Simulation summary

compound & space group & functional & site moments (Ni) [μB] & site moments (Rh) [μB] & site moments (Pt) [μB] \\
\hline
NiRhPt₂ & Cmmm & r²SCAN & 1.11 & 0.32 & 0.19 \\